{"compound": "Cl_Mo substitutional defect at the (103) symmetric [010]-tilt grain boundary in C11b MoSi2", "system": "one solute atom per 0.99 nm²", "method": "PBEsol", "remark": "not checked against measurements", "Rice-Wang change in cleavage work per impurity atom (negative when embrittling), impurity at its minimum-energy site on either cleaved surface [eV]": -5.39}
{"compound": "Ge at the Σ9 (114)[1-10] symmetric tilt grain boundary in bcc Mo", "system": "one solute atom per 0.84 nm²", "method": "PBEsol", "remark": "only its sign in r2SCAN was checked against measurements", "Rice-Wang strengthening energy per solute atom (positive = strengthening, negative = embrittling), solute left at its as-cleaved site [eV]": -1.14}
{"compound": "O impurity at the Σ7 (321)[-111] symmetric tilt grain boundary of face-centered cubic Rh", "system": "one solute atom per 0.81 nm²", "method": "PBEsol", "remark": "only its sign in r2SCAN was checked against measurements", "Rice-Wang change in cleavage work per impurity atom (negative when embrittling), impurity at its minimum-energy site on either cleaved surface [eV]": -2.46}
{"compound": "In solute at the Cu(111)∥bcc-Ta(110) CSL interface", "system": "one solute atom per 0.78 nm², matched at 14:10 surface cells, rotated by 10.2°, Ta strained by 3.1% and -2.7%", "method": "RPBE", "remark": "the same calculation in r2SCAN missed its lab check; an idealized interface, with no sites tried inside the Ta; the conductor would break within itself first", "Rice-Wang strengthening energy per solute atom (positive = strengthening, negative = embrittling), solute remaining on the Ta surface [eV]": -0.46}
{"compound": "substitutional S on the Al sublattice at the Σ7 (321)/[-111] STGB in CsCl-type NiAl", "system": "one solute atom per 0.92 nm²", "method": "PBEsol", "remark": "not checked against measurements", "Rice-Wang change in cleavage work per impurity atom (negative when embrittling), impurity at its minimum-energy site on either cleaved surface [eV]": -1.68}
{"compound": "sulfur at the Σ13 (320)[001] symmetric tilt boundary of face-centered cubic Cu", "system": "one solute atom per 0.69 nm²", "method": "RPBE", "remark": "only its sign in r2SCAN was checked against measurements", "Rice-Wang strengthening energy per solute atom (positive = strengthening, negative = embrittling), solute left at its as-cleaved site [eV]": -1.50}
{"compound": "B at the Mo(110)/TiN(111) coincidence interface with Ti-terminated TiN", "system": "one solute atom per 0.98 nm², matched at 14:13 surface cells, rotated by 0.8°, TiN strained by 0.2% and -2.7%", "method": "PBEsol", "remark": "the same calculation in r2SCAN missed its lab check; an idealized interface, with no sites tried inside the TiN", "Rice-Wang change in work of separation per solute atom, solute on the TiN fracture surface (negative if embrittling) [eV]": 0.86}
{"compound": "interstitial C at the (211) twin boundary in θ-CuAl2", "system": "one solute atom per 0.74 nm²", "method": "RPBE", "remark": "not checked against measurements", "Rice-Wang strengthening energy per solute atom (positive = strengthening, negative = embrittling), solute left at its as-cleaved site [eV]": -0.05}
{"compound": "O at the (20-21)[1-210] symmetric tilt grain boundary in hcp Ru", "system": "one solute atom per 0.72 nm²", "method": "r²SCAN", "remark": "only its sign was checked against measurements; the host has moments that may be an artifact", "Rice-Wang strengthening energy per solute atom (positive = strengthening, negative = embrittling), solute left at its as-cleaved site [eV]": -2.92, "change in ideal work of separation per area, solute remaining where cleavage leaves it [J/m²]": -0.65}
{"compound": "Mn at the Ir/β-Si3N4 coincidence phase boundary, (111) plane of Ir against (0001) plane of β-Si3N4", "system": "one solute atom per 1.60 nm², matched at 25:3 surface cells, rotated by 30°, Si3N4 strained by 3.2% and 3.2%", "method": "r²SCAN", "remark": "this method missed its lab check; an idealized interface, with no sites tried inside the Si3N4; includes a transfer of charge that parted faces wouldn't have", "Rice-Wang change in work of separation per solute atom, solute on the Si3N4 fracture surface (negative if embrittling) [eV]": 0.61, "change in Griffith work of interfacial separation due to the solute, per unit area, solute on the Si3N4 free surface after cleavage [J/m²]": 0.06}
{"compound": "Mn at the coincidence interface of Cu(111) with N-terminated WC-type TaN(0001)", "system": "one solute atom per 0.66 nm², matched at 4:3 surface cells, rotated by 30°, TaN strained by -0.6% and -0.6%", "method": "RPBE", "remark": "the same calculation in r2SCAN missed its lab check; an idealized interface, with no sites tried inside the TaN; the fracture surfaces are metastable", "Rice-Wang strengthening energy per solute atom (positive = strengthening, negative = embrittling), solute remaining on the Cu surface [eV]": 0.93}
{"compound": "C at the coincidence interface of Cu(111) with Si-terminated 3C-SiC(111)", "system": "one solute atom per 0.72 nm², matched at 13:9 surface cells, rotated by 13.9°, SiC strained by -1.4% and -1.4%", "method": "RPBE", "remark": "the same calculation in r2SCAN missed its lab check; an idealized interface, with no sites tried inside the SiC; the conductor would break within itself first; includes a transfer of charge that parted faces wouldn't have", "Rice-Wang change in work of separation per solute atom, solute on the SiC fracture surface (negative if embrittling) [eV]": -1.78}
{"compound": "interstitial F at the Σ5 (310)[001] symmetric tilt grain boundary in L12 Al3Sc", "system": "one solute atom per 1.06 nm²", "method": "PBEsol", "remark": "not checked against measurements", "Rice-Wang strengthening energy per solute atom (positive = strengthening, negative = embrittling), solute left at its as-cleaved site [eV]": -1.12}
{"compound": "Sb_Si substitutional defect at the (112) symmetric [1-10]-tilt grain boundary in C11b WSi2", "system": "one solute atom per 0.82 nm²", "method": "RPBE", "remark": "not checked against measurements", "Rice-Wang change in cleavage work per impurity atom (negative when embrittling), impurity at its minimum-energy site on either cleaved surface [eV]": -1.92}
{"compound": "B at the Σ7 (321)[-111] symmetric tilt grain boundary in fcc Ir", "system": "one solute atom per 0.83 nm²", "method": "PBEsol", "remark": "only its sign in r2SCAN was checked against measurements", "Rice-Wang change in cleavage work per impurity atom (negative when embrittling), impurity at its minimum-energy site on either cleaved surface [eV]": -0.01}
{"compound": "MnP-type NiSi with P substituted on Si sites at the (110) twin boundary", "system": "one solute atom per 0.68 nm²", "method": "RPBE", "remark": "not checked against measurements; the fracture surfaces are metastable", "Rice-Wang strengthening energy per solute atom (positive = strengthening, negative = embrittling), solute left at its as-cleaved site [eV]": -0.65}
{"compound": "Si_Ni substitutional defect at the coincidence interface between NiAl(110) and O-terminated SiO2(0001) (α-quartz)", "system": "one solute atom per 1.74 nm², matched at 15:8 surface cells, rotated by 30°, SiO2 strained by 2.9% and 0.8%", "method": "r²SCAN", "remark": "this method missed its lab check; an idealized interface, with no sites tried inside the SiO2; the partner has distorted; the conductor would break within itself first; the fracture surfaces are metastable; the bare oxygen-rich face may have a lower form", "Rice-Wang change in work of separation per solute atom, solute on the NiAl fracture surface (negative if embrittling) [eV]": -0.06, "change in Griffith work of interfacial separation due to the solute, per unit area, solute on the NiAl free surface after cleavage [J/m²]": -0.01}
{"compound": "interstitial H at the coincidence interface of Si-terminated CoSi2(111) with bcc Ta(110)", "system": "one solute atom per 1.22 nm², matched at 5:8 surface cells, rotated by 24.7°, Ta strained by 0.5% and -1.5%", "method": "r²SCAN", "remark": "this method missed its lab check; an idealized interface, with no sites tried inside the Ta; the conductor would break within itself first", "Rice-Wang change in work of separation per solute atom, solute on the CoSi2 fracture surface (negative if embrittling) [eV]": -0.17, "change in Griffith work of interfacial separation due to the solute, per unit area, solute on the CoSi2 free surface after cleavage [J/m²]": -0.02}
{"compound": "N at the coincidence interface of Rh(111) with N-terminated WC-type TaN(0001)", "system": "one solute atom per 1.00 nm², matched at 16:13 surface cells, rotated by 13.9°, TaN strained by 1.5% and 1.5%", "method": "PBEsol", "remark": "the same calculation in r2SCAN missed its lab check; an idealized interface, with no sites tried inside the TaN; the fracture surfaces are metastable", "Rice-Wang strengthening energy per solute atom (positive = strengthening, negative = embrittling), solute remaining on the Rh surface [eV]": -2.23}
{"compound": "substitutional B on the Si site at the Si-terminated CoSi2(111)/N-terminated WC-type TaN(0001) coincidence interface", "system": "one solute atom per 0.86 nm², matched at 7:12 surface cells, rotated by 10.9°, TaN strained by -2.2% and -2.2%", "method": "RPBE", "remark": "the same calculation in r2SCAN missed its lab check; an idealized interface, with no sites tried inside the TaN; a lower structure may exist; the clean interface may be only metastable; the conductor would break within itself first; the fracture surfaces are metastable", "Rice-Wang change in work of separation per solute atom, solute on the TaN fracture surface (negative if embrittling) [eV]": -1.01}
{"compound": "Ru replacing Co at the Σ11 (113)[1-10] STGB in fluorite-structure CoSi2", "system": "one solute atom per 0.94 nm²", "method": "PBEsol", "remark": "not checked against measurements; the fracture surfaces are metastable", "Rice-Wang change in cleavage work per impurity atom (negative when embrittling), impurity at its minimum-energy site on either cleaved surface [eV]": 0.37}
{"compound": "Zr segregant at the Ti-terminated Cu(111)/TiN(111) coincidence interface", "system": "one solute atom per 0.66 nm², matched at 4:3 surface cells, rotated by 30°, TiN strained by -2.4% and -2.4%", "method": "PBEsol", "remark": "the same calculation in r2SCAN missed its lab check; an idealized interface, with no sites tried inside the TiN; the conductor would break within itself first", "Rice-Wang change in work of separation per solute atom, solute on the TiN fracture surface (negative if embrittling) [eV]": 0.73}
{"compound": "Cl substituting for Al at the coincidence interface of NiAl(110) with Si-terminated 3C-SiC(111)", "system": "one solute atom per 1.16 nm², matched at 10:14 surface cells, rotated by 10.9°, SiC strained by 1.4% and -0.6%", "method": "r²SCAN", "remark": "this method missed its lab check; an idealized interface, with no sites tried inside the SiC", "Rice-Wang change in work of separation per solute atom, solute on the NiAl fracture surface (negative if embrittling) [eV]": -1.28, "change in Griffith work of interfacial separation due to the solute, per unit area, solute on the NiAl free surface after cleavage [J/m²]": -0.18}
{"compound": "nitrogen at the coincidence-lattice interface between the (111) face of Cu and the (0001) face of Ru", "system": "one solute atom per 0.72 nm², matched at 13:12 surface cells, rotated by 16.1°, Ru strained by -2.7% and -2.7%", "method": "RPBE", "remark": "the same calculation in r2SCAN missed its lab check; an idealized interface, with no sites tried inside the Ru; the conductor would break within itself first", "Rice-Wang strengthening energy per solute atom (positive = strengthening, negative = embrittling), solute remaining on the Ru surface [eV]": -1.29}
{"compound": "Cu solute at the Σ3 (112)[1-10] STGB in fcc Al", "system": "one solute atom per 0.78 nm²", "method": "RPBE", "remark": "only its sign in r2SCAN was checked against measurements", "Rice-Wang change in cleavage work per impurity atom (negative when embrittling), impurity at its minimum-energy site on either cleaved surface [eV]": 0.15}
{"compound": "interstitial H at the (113) twin boundary in C54 TiSi2", "system": "one solute atom per 0.72 nm², with a the shortest axis and c the longest", "method": "r²SCAN", "remark": "not checked against measurements; the fracture surfaces are metastable", "Rice-Wang strengthening energy per solute atom (positive = strengthening, negative = embrittling), solute left at its as-cleaved site [eV]": -0.46, "change in ideal work of separation per area, solute remaining where cleavage leaves it [J/m²]": -0.10, "free-surface segregation energy from an interstitial site in bulk TiSi2 (negative if bound), solute left where the cleavage finds it [eV]": -1.06}
{"compound": "F at the Ru(0001)/TiN(111) coincidence interface with Ti-terminated TiN", "system": "one solute atom per 1.01 nm², matched at 16:13 surface cells, rotated by 13.9°, TiN strained by 0.3% and 0.3%", "method": "PBEsol", "remark": "the same calculation in r2SCAN missed its lab check; an idealized interface, with no sites tried inside the TiN; the conductor would break within itself first", "Rice-Wang change in work of separation per solute atom, solute on the TiN fracture surface (negative if embrittling) [eV]": -3.86}